Calculated properties

Nd1 Sb1 Se1 (space group Pnma, no. 62)
functional: r2SCAN
shear modulus: 42 GPa
elastic modulus: 104 GPa

Al1 Hf3 N2 (space group P6₃/mmc, no. 194)
functional: r2SCAN
shear modulus: 140 GPa
elastic modulus: 339 GPa

Fe1 O3 Ti1 (space group P1̄, no. 2)
functional: r2SCAN+U
shear modulus: 67 GPa
elastic modulus: 178 GPa

Y2NiGaSn5 (space group Amm2)
functional: PBEsol
shear modulus: 41 GPa
elastic modulus: 105 GPa

C16 Cr1 Lu7 Nb8 (space group P1̄, no. 2)
functional: r2SCAN
shear modulus: 169 GPa
elastic modulus: 402 GPa

Ge4 Hf2 Ti3 (space group Pnma, no. 62)
functional: r2SCAN
shear modulus: 95 GPa
elastic modulus: 235 GPa

Br1 Cu1 O2 Sr2 (space group R3̄m, no. 166)
functional: r2SCAN+rVV10
shear modulus: 20 GPa
elastic modulus: 55 GPa

Ca1 In2 Ni1 (space group Cmcm, no. 63)
functional: r2SCAN+rVV10
shear modulus: 36 GPa
elastic modulus: 92 GPa

Nd5 Se4 Te1 (space group C2/m, no. 12)
functional: r2SCAN+rVV10
shear modulus: 32 GPa
elastic modulus: 85 GPa

vacancy-ordered double perovskite Cs₂ZrCl₆
functional: r2SCAN+rVV10
shear modulus: 8 GPa
elastic modulus: 21 GPa

Ga3 N20 O56 Re1 (space group P1, no. 1)
functional: r2SCAN+rVV10
shear modulus: 7 GPa
elastic modulus: 19 GPa

Mg2ZnO3 (space group Cmc21)
functional: r2SCAN+rVV10
shear modulus: 46 GPa
elastic modulus: 124 GPa

quadruple perovskite CaCu₃Mn₄O₁₂
functional: r2SCAN
shear modulus: 136 GPa
elastic modulus: 341 GPa

Al1 Co4 (space group I4/m, no. 87)
functional: r2SCAN
shear modulus: 71 GPa
elastic modulus: 188 GPa

V6Mo5Ir (space group Immm)
functional: r2SCAN
shear modulus: 105 GPa
elastic modulus: 275 GPa

Ho5 Tl4 (space group P6₃/mcm, no. 193)
functional: PBEsol
shear modulus: 32 GPa
elastic modulus: 82 GPa

As4 Ba4 Ge1 (space group P4̄3n, no. 218)
functional: r2SCAN+rVV10
shear modulus: 22 GPa
elastic modulus: 56 GPa

Ga3 Ho1 Ru1 (space group Pm3̄m, no. 221)
functional: r2SCAN+rVV10
shear modulus: 69 GPa
elastic modulus: 176 GPa

Ag1 Cu1 Sn1 Te4 Zn1 (space group I4̄, no. 82)
functional: r2SCAN+rVV10
shear modulus: 19 GPa
elastic modulus: 52 GPa

Sr2Pt5Cu5 (space group Cmmm)
functional: r2SCAN
shear modulus: 52 GPa
elastic modulus: 138 GPa

Ag12 In11 Nb1 Se36 Zn12 (space group Cm, no. 8)
functional: r2SCAN+rVV10
shear modulus: 17 GPa
elastic modulus: 45 GPa

Ba1 Cd11 (space group I4₁/amd, no. 141)
functional: r2SCAN
shear modulus: 30 GPa
elastic modulus: 77 GPa

TiMoN2 (space group P63/mmc)
functional: r2SCAN
shear modulus: 199 GPa
elastic modulus: 497 GPa

Bi1 Ga7 O28 Si8 (space group P1, no. 1)
functional: r2SCAN
shear modulus: 62 GPa
elastic modulus: 158 GPa

CsCl-type SrTe (space group Pm-3m)
functional: r2SCAN+rVV10
shear modulus: 16 GPa
elastic modulus: 43 GPa

Ca2 O6 V1 W1 (space group P2₁/c, no. 14)
functional: r2SCAN
shear modulus: 92 GPa
elastic modulus: 233 GPa

C4 Nb1 Zr3 (space group R3̄m, no. 166)
functional: r2SCAN
shear modulus: 187 GPa
elastic modulus: 450 GPa

α-Cd₃TeO₆
functional: r2SCAN
shear modulus: 52 GPa
elastic modulus: 139 GPa

Be1 Cd4 S5 (space group I4̄, no. 82)
functional: r2SCAN
shear modulus: 23 GPa
elastic modulus: 62 GPa

Co1 La3 (space group Pnma, no. 62)
functional: r2SCAN
shear modulus: 13 GPa
elastic modulus: 33 GPa

O1 Sr2 Te1 (space group P4/nmm, no. 129)
functional: r2SCAN+rVV10
shear modulus: 21 GPa
elastic modulus: 56 GPa

Fe1 O2 (space group P4₂/mnm, no. 136)
functional: r2SCAN
shear modulus: 71 GPa
elastic modulus: 181 GPa